Simulation summary

GaAlNP [Pmn2₁] was studied in HSE06 hybrid DFT, where its computed E_gap equals 0.53 eV.

The (100) surface of LiBiSeTe [Pmn2₁] (4.4-Å-thick slab) was studied in DFT-LDA, where its E_vac − E_CBM equals 3.90 eV.